Computed values

Co3Ga2Ge2 (Immm), (100) surface, 5.8 Å film by DFT-PBEsol => density of states within about 0.2 eV of the Fermi level 0.935 states/eV per atom
Zr4ZnInC2 (P-6m2), (11-20) surface, 8.3 Å film by r2SCAN+D3(BJ) => surface energy 2.11 J/m2
CdSnYb (P6̄2m, No. 189) by mBEEF (remark: doubtful: it includes the strain energy of another functional's geometry) => energy of formation -0.62 eV/atom
Ca2TiPt3Si4 (C222), Co substituting for Pt (4-fold site), 1 in 9 by hybrid DFT (HSE06) => density of states within about 0.4 eV of the Fermi level 0.406 states/eV per atom
CuNi₃Ru₂W₂ (Fmmm, No. 69) by MACE-MPA-0 (machine-learned potential) => volume 12.9 Å³/atom
Cl₆NbRb₂ (111) surface (Fm3̄m, No. 225), film 17.2 angstroms in thickness by PET-OMAD-S (machine-learned potential) => surface energy 0.06 J/m2
Fe5Al6 (C2/m), Ni substituting for Fe (8-fold site), 1 in 15 by AM05 => density of states within about 0.4 eV of the Fermi level 0.933 states/eV per atom, spin polarisation near the Fermi level -43.13 %, net spin moment of the cell 9.572 μB, largest spin moment on one atom 1.623 μB
WIr3 (Pm-3m) by v2-sregTM => density of states within about 0.4 eV of the Fermi level 0.763 states/eV per atom
MnTi₂V₂ (110) surface (I4/mmm, No. 139), film 8.5 angstroms in thickness by hybrid DFT (HSE06) => calculated band gap 0.00 eV
CuCoGaO4 (Imma), Pb substituting for Co, 1 in 4 by r2SCAN+rVV10 (remark: not the ground state) => substitution energy 0.97 eV
C₂InMgZr₄ (P6̄m2, No. 187), Si incorporated on the In sublattice, 1 out of 4 by DFT (r2SCAN) => lattice constant a 3.342 Å, lattice constant c 15.32 Å, mean distance from the doped site to its 12 nearest neighbours 3.213 Å, change in volume per atom -1.425 %
Ir2MnTe6, (010) film, about 8 Å thick (on the ordered crystal's own axes), with Ru for the outermost Ir by DFT-PBEsol => mean distance to the nearest neighbour 2.529 Å, height between the outermost atoms 6.153 Å, distance from a replaced site to the nearest atom of the rest of the film 2.466 Å
Co₃Pd, (0001)-oriented slab, thickness of about 8 Å, with substitution of the outermost Pd by Ni by hybrid DFT (HSE06) => density of states within about 0.2 eV of the Fermi level 0.259 states/eV per atom, spin polarisation near the Fermi level -26.29 %, largest spin moment on one atom 2.209 μB
Nb₅O₈Sr (P4/m, No. 83), neutral B interstitial, 28 atoms per supercell by PBEsol+DMFT => largest lasting moment of a d shell in the paramagnet 0.083 μB, largest instantaneous moment of a d shell 1.542 μB
fcc ruthenium monohydride (001) surface, film 11.9 angstroms in thickness by vdW-DF3-opt2 => density of states within about 0.2 eV of the Fermi level 0.645 states/eV per atom
Br₉Nb₂S₄Tl₅ (Immm, No. 71), I incorporated on the Br sublattice (site 1 of 3), with 11.1% iodine by DFT (r2SCAN) => calculated widest gap near the Fermi level 1.972 eV, calculated gap between filled and empty levels 1.972 eV
ordered W₀.₂₅Mo₀.₇₅Se₂ (P6̄m2, No. 187), Sb incorporated on the W sublattice, 1 out of 4 by DFT (LDA) (remark: doubtful: it includes the strain energy of another functional's geometry) => substitution energy 4.66 eV
Ni5Ge (Cmmm) by MACE-MPA-0 (machine-learned potential) (remark: without LO-TO splitting) => top optical phonon 253 cm-1
Cd₄MgS₂Se₄Zn (Cm, No. 8) by PET-OMAD-S (machine-learned potential) => shear modulus (Hill average) 16.90 GPa, Young's modulus (Hill average) 45.93 GPa, highest zone-centre vibration of the computed cell 331.0 cm⁻¹, energy of mixing from MgZn5S2Se4 and MgCd5S2Se4 in the Cm structure 3.825 meV/atom, Poisson's ratio (Hill average) 0.359, longitudinal speed of sound in a polycrystal 3.929 km/s
Co3NiO8 (R-3m) by rVV10 => lowest optical phonon at the zone centre (negative if imaginary) 199.5 cm⁻¹
Hf₃Ni₄Ti₃Zn₂ (I4/mmm, No. 139) by DFT (r2SCAN) (remark: doubtful: the cell and its end members may not have kept one structure) => energy of mixing from Ti3Ni2Zn and Hf3Ni2Zn in the P4/mmm structure 12.17 meV/atom
BaLa2Pt (R-3m), (11-20) surface, 4.2 Å film by DFT (r2SCAN) => surface energy 0.68 J/m2
zirconium monotelluride (P6̄m2, No. 187), Ca incorporated on the Zr sublattice, 1 out of 18 by DFT-PBEsol => substitution energy 0.15 eV
D019 Co₃Mo (P6₃/mmc, No. 194), Fe incorporated on the Mo sublattice, 1 out of 6 by DFT (r2SCAN) => density of states within about 0.4 eV of the Fermi level 0.702 states/eV per atom, spin polarisation near the Fermi level -15.91 %, net spin moment of the cell 14.13 μB, largest spin moment on one atom 3.024 μB